DFT results

When C–C bond scission (C2* → 2 C*) on the N–Ti-terminated (100) surface of TiN is calculated with optB88-vdW//rev-vdW-DF2 (remark: the same calculation in rev-vdW-DF2 missed its lab check), the activation barrier from the adsorbed reactant is 1.72 eV.

When the reaction HI* + O* → OH* + I* on Si-terminated TaSi2(10-12) is calculated with r²SCAN+rVV10//rev-vdW-DF2 (remark: not checked against measurements; the surface itself rearranges), the reaction energy (each species adsorbed separately) is -1.15 eV.

When the reaction O-H* + Hf(NMe2)4 → O-Hf(NMe2)3* + HNMe2 (Hf(NMe2)4 = tetrakis(dimethylamido)hafnium) at a full inhibitor layer of (dimethylamino)trimethylsilane (bound by SiMe3(NMe2) + H* → SiC3H9* + C2H7N; 3.0 per nm²) on m-ZrO$_2$($\bar{1}$11) hydroxylated with 4.5 bridging OH nm⁻² (1.33 nm² cell) is calculated with ωB97M-V//r²SCAN+rVV10 (remark: not checked against measurements; from a constrained structure, not a true saddle), the transition-state energy (relative to the separated reactants) is 3.03 eV, the activation barrier (from the adsorbed state) is 3.81 eV and the shift of the transition-state energy by the inhibitor (inhibited less uninhibited surface, each at its best site) is 5.66 eV.

When bis(cyclopentadienyl)dimethylhafnium adsorbed on a full inhibitor layer of bis(dimethylamino)dimethylsilane (bound by SiMe2(NMe2)2 + H* → SiC4H12N* + C2H7N; 1.7 per nm²), less one molecule per cell, on amorphous HfO$_2$ with 6.7×10¹⁴ OH/cm² (1.19 nm² cell, gas at 10 Pa) is calculated with transition-state theory on rev-vdW-DF2//r²SCAN+rVV10 (remark: not checked against measurements; one patch of a glass that a learned potential made; with estimated vibrations), the log10 of the equilibrium fractional coverage by the intact molecule, ignoring reactions (250 °C) is -5.1.

When W(CH$_3$)$_3$ adsorbed on the W(110) surface is calculated with RPBE//rev-vdW-DF2 (remark: the same calculation in rev-vdW-DF2 missed its lab check), the formation energy (against W(s), CH4(g) and H2(g)) is 2.66 eV.

When the removal of one surface atom as SiH4(g) on initially clean NiSi(010) (Pnma setting, b the shortest axis) after adsorption of 10.6 H/nm² (1.13 nm² cell) is calculated with rev-vdW-DF2//r²SCAN+rVV10 (remark: not checked against measurements; a rebuilt layer, which a real surface needn't reach; an upper bound; the starting surface has a lower form), the removal energy (at the easiest site found, with any ligands taken from the surface) is 3.02 eV.

We ran DFT-HSE06 on In-doped wurtzite Al$_{0.75}$Sc$_{0.25}$N with In on 8.33% of cation sites (stress-free, one quasi-random Al32Sc12In4N48 cell, single domain) (remark: the same calculation in r2SCAN+rVV10 missed its lab check) and found that its piezoelectric constant d33 is 13.5 pm/V, its piezoelectric constant d31 is -5.2 pm/V, its piezoelectric constant d15 is -3.0 pm/V and its piezoelectric constant d33,f of a clamped film (along c) is 8.28 pm/V.

When monoclinic (P21/c) ZrO2 with Ce on 6.25% of the cation sites (clamped to the polar phase's (001) plane at -1% biaxial strain, in its own lowest orientation, one quasi-random Zr30Ce2O64 cell) is calculated with r²SCAN+rVV10, the monoclinic angle is 98.0 degrees, the volume per cation site is 34.86 Å³ and the mean in-plane stress (positive if tensile) is -5.1 GPa.

We ran B2GP-PLYP-D3(BJ)//ωB97X-D3(BJ) on the dissociative (e,2e) reaction of gas-phase ReO$_2$Cl leading to neutral ReOCl and the O⁺ ion (remark: not checked against measurements) and found that its thermochemical threshold energy at 0 K is 20.67 eV.

We ran TASK on r²SCAN geometries on Si (Fd-3m) with Bi on 0.781% of the Si sites (3.9×10²⁰ cm⁻³) (periodic array of neutral dopants, at the undoped r2SCAN lattice, no spin-orbit coupling) (remark: not checked against measurements) and found that its Fermi level above the conduction band edge (undoped host with as many electrons in rigid bands) is 0.168 eV and its density of states at the Fermi level (undoped host with as many electrons in rigid bands) is 4e+21 per eV per cm³.

When a surface Mo atom (bonded to 2 O and 10 Mo, and to O of the adsorbate; 1.1 Å below the adsorbate-free surface's top heavy atom) beside intact adsorbed acetic acid on Mo(110) with half a monolayer of O adsorbed at three-fold hollows in a (2×1) pattern (coverage 0.89 per nm²) is calculated with RPBE ΔSCF on r²SCAN+rVV10 geometries, the core-level Mo 3d5/2 binding energy (from the Fermi level, calibrated to one measured line) is 228.36 eV and the core-level Mo 3d5/2 binding-energy shift (relative to the substrate's own line) is 0.46 eV.

We ran r²SCAN+rVV10 on titanium-doped Hf$_{0.5}$Zr$_{0.5}$O$_2$ in the polar Pca2_1 phase, Ti on 6.25% of cation sites ((111) film at -1% biaxial strain, one quasi-random Hf15Zr15Ti2O64 cell, uniform polarization reversal through the tetragonal structure) and found that its mean travel of the anions relative to the cations is 0.584 Å and its effective charge of an anion over its travel is -1.97 e.

We ran RPBE//rev-vdW-DF2 on the loss of one O atom from adsorbed RuO$_4$ to the Ru(0001) surface, leaving RuO$_3$* and O*, at an oxygen precoverage of 5.9 atoms per nm² (1.02 nm² cell) (remark: no saddle was found on the path; the top lies below the separated reactants or products) and found that its energy of the proposed path's top relative to the gas-phase reactant is -1.49 eV.

When the reaction Al(Me2amd)* + H(Me2amd)(g) → Al(Me2amd)2* + H* (on O) (Me2amd = N,N'-dimethylacetamidinate) at a top Al atom (originally bonded to 3 O) on amorphous Al$_2$O$_3$ at zero adsorbate coverage (1.11 nm² cell) is calculated with HSE06-D3(BJ)//r²SCAN+rVV10 (remark: not checked against measurements; a state may be metastable; crowded by its periodic images; one patch of a glass that a learned potential made), the reaction energy of the ligand's uptake is -1.42 eV.

We ran LAK on r²SCAN geometries on hexagonal ZnO (P63mc) with F substituting for 6.25% of the O atoms (2.6×10²¹ cm⁻³) (periodic array of neutral dopants, at the undoped r2SCAN lattice, no spin-orbit coupling) (remark: the same calculation in HSE06 missed its lab check) and found that its Fermi level above the valence band edge is 2.979 eV, its rise of the absorption edge is 1.743 eV, its optical effective mass of the electrons is 0.589 m_e and its unscreened plasma energy is 2.49 eV.

We ran r²SCAN with spin–orbit coupling + Boltzmann transport with a constant mean free path on HfVSi (hafnium vanadium silicide) (P4/nmm) (r2SCAN structure) (remark: the same calculation in r2SCAN missed its lab check; so anisotropic that a polycrystal's value can lie far from the mean) and found that its ordinary weak-field Hall coefficient at 295 K (negative if electron-like) (field along a) is 1.75 ×10⁻¹⁰ m³/C, its ordinary weak-field Hall coefficient at 295 K (negative if electron-like) (field along c) is 0.600 ×10⁻¹⁰ m³/C and its ordinary weak-field Hall coefficient at 295 K (negative if electron-like) (averaged over directions) is 1.37 ×10⁻¹⁰ m³/C.

We ran ωB97M-V//ωB97X-D3(BJ) on the gas-phase dissociative electron attachment e⁻ + CoCp(CO)(N2) → Co(CO)(N2) + Cp⁻ (remark: not checked against measurements; a ground state's spin is unsure) and found that its thermochemical threshold energy at 0 K is 1.16 eV.

When hydrogen in an interstitial position (H$_{\mathrm{i}}$) in molybdenum mononitride (Pnma) (most stable site, H next to 3 Mo and 4 N) is calculated with DFT-r2SCAN (remark: rough, from a coarse k-mesh), the relaxation volume is 2.8 Å³.

When a pair made of a zinc-on-gallium antisite defect and gallium-site aluminum (Zn$_{\mathrm{Ga}}$–Al$_{\mathrm{Ga}}$) in IGZO (P2/m) (Ga and Zn ordered in rows, charge 0, spin 1/2, about Cs symmetry, nucleus: Ga with 5 O at 1.88 to 2.19 Å, 4.06 Å from the atom with the most spin, mean of 2 alike) is calculated with DD-PBE0 on HSE06 geometries (remark: the isotropic part lacks core polarization), the isotropic ⁶⁹Ga hyperfine coupling a is -4.05 MHz and the axial ⁶⁹Ga hyperfine coupling b (A∥ = a + 2b) is 0.26 MHz.

When the Ca–Lu pair (neutral atoms, isolated) (lowest electronic state found, relative to the separate atoms) is calculated with scalar-relativistic Hartree-Fock (remark: not checked against measurements), the interaction energy (0.7 Å apart) is 593.9 eV, the interaction energy (0.8 Å apart) is 361.3 eV, the interaction energy (0.9 Å apart) is 227.0 eV, the interaction energy (1 Å apart) is 148.0 eV, the interaction energy (1.1 Å apart) is 99.05 eV and the interaction energy (1.2 Å apart) is 68.30 eV.

When hydrogen in an interstitial position (H$_{\mathrm{i}}$) in α-quartz silica (net spin 1 μB at charge 0 and 0 μB at charge -1) is calculated with DD-r²SCAN (remark: one charge is never the lowest (negative U); such barriers missed their lab check, and real ones can be far lower), the classical capture barrier from the configuration-coordinate curves (electron capture at charge 0) is 0.61 eV, the Marcus capture barrier (electron capture at charge 0) is 0.12 eV and the Marcus capture barrier (hole capture at charge -1) is 1.25 eV.

When Li-Al co-doped wurtzite ZnO with 16.7% Li and 16.7% Al on the cation sites (stress-free, one quasi-random Zn32Li8Al8O48 cell, single domain) is calculated with DFT-r2SCAN (remark: not checked against measurements), the piezoelectric constant e33 is 1.22 C/m², the piezoelectric constant e31 is -0.52 C/m², the piezoelectric constant e15 is -0.46 C/m² and the piezoelectric constant e31,f of a clamped film is -1.10 C/m².

We ran RPBE//rev-vdW-DF2 on Al(CH$_3$)$_2$Cl$_2$ on the Al/Rh-terminated (110) surface of RhAl (remark: the same calculation in rev-vdW-DF2 missed its lab check) and found that its formation energy (against Al(s), CH4(g), HCl(g) and H2(g)) is -0.92 eV.

We ran DFT-r2SCAN on an O atom (neighbours Ga at 1.89 Å (which has 4 O), Zn at 1.97 Å (4 O), In at 2.13 Å (5 O), In at 2.21 Å (5 O); 2.91 Å from the defect) at an O vacancy (charge +2; the missing O was bonded to 1 In, 1 Ga and 2 Zn; nearest metals Zn at 2.1 Å, In at 2.5 Å, Ga at 2.6 Å, Zn at 2.7 Å and Zn at 3.5 Å) in a-In–Ga–Zn–O with cation ratio In:Ga:Zn = 4:2:3 (remark: such values missed their lab check; a learned potential made the glass; includes a lasting rearrangement of the glass) and found that its quadrupole coupling C_Q of ¹⁷O is 1.35 MHz and its field-gradient asymmetry η is 0.60.

We ran r²SCAN+rVV10 on a gain peak (mostly the antisymmetric deformation of CH3 bonded to N; the highest in wavenumber of 3 such) in the infrared difference spectrum (after less before, reacting groups only, field normal to the surface, 20 cm-1 line width) of the step Hf(NEtMe)4 → Hf(NEtMe)3* + NEtMe* on bare Si(100), with buckled dimers (p(2×2)) (1.2 nm² cell) (remark: the product may have lower forms) and found that its harmonic wavenumber is 1497 cm-1.

When gaseous GeFI2 (name: fluorodiiodogermyl radical) is calculated with binary-encounter-Bethe (BEB) theory on Hartree-Fock orbitals with an ωB97M-V threshold (remark: not checked against measurements), the electron-impact ionization rate coefficient (Maxwellian electrons, kT = 2 eV) is 5.8e-16 m³/s, the electron-impact ionization rate coefficient (Maxwellian electrons, kT = 3 eV) is 4.3e-15 m³/s, the electron-impact ionization rate coefficient (Maxwellian electrons, kT = 5 eV) is 2.5e-14 m³/s and the electron-impact ionization rate coefficient (Maxwellian electrons, kT = 10 eV) is 1.1e-13 m³/s.

When an adsorbed C$_6$H$_6$ layer on Mo–N-terminated β-phase Mo$_2$N(001) (1.08 nm² cell) is calculated with rev-vdW-DF2 (remark: a forced packing, past saturation), the work function (4.6 per nm²) is 3.51 eV and the mean Bader charge per adsorbate (4.6 per nm²) is -0.53 e.

When the gas-phase DEA channel CoO(OH)$_2$ + e⁻ → CoO(OH)⁻ + OH is calculated with ωB97M-V//ωB97X-D3(BJ) (remark: not checked against measurements; unsure, as CCSD(T) disagrees), the thermochemical threshold energy at 0 K is -0.42 eV.

When gaseous AuI2 (name: gold diiodide) is calculated with B2GP-PLYP-D3(BJ)//ωB97X-D3(BJ) (remark: not checked against measurements), the vertical ionization energy is 8.89 eV.

We ran HSE06 on r²SCAN+rVV10 geometries on polar orthorhombic HfO$_2$ (space group Pca2_1) with 12.5% of the cations replaced by In and 12.5% by Ta (stress-free, one quasi-random Hf24In4Ta4O64 cell, uniform polarization reversal with the polar and spacer layers swapping roles) (remark: not checked against measurements; may be too low, as this method's own top may lie elsewhere) and found that its switching barrier is 19.5 meV per formula unit.

We ran DFT-r2SCAN on off-center Cl on the Pt site in Pt-Al compound PtAl (P2$_1$3) (remark: not checked against measurements) and found that its formation energy relative to that of Cl's most stable site (extreme Pt-rich limit, where a native defect costs no energy) is 0.95 eV, its formation energy relative to that of Cl's most stable site (extreme Al-rich limit, where a native defect costs no energy) is 0.00 eV and its formation energy relative to that of Cl's most stable site (chemical potentials midway between their two extremes) is 0.00 eV.

We ran r²SCAN+rVV10//rev-vdW-DF2 on the reaction AlH* → Al* + H* on Al-terminated γ-TiAl(110) (remark: the same calculation in rev-vdW-DF2 missed its lab check; the slab's lower magnetic state isn't used) and found that its activation barrier from the adsorbed reactant is 1.08 eV.